DFT results

## MoNi9As2 (P4/mmm)
v2-sregTM results
DOS within ~0.4 eV of E_F: 1.029 states/eV per atom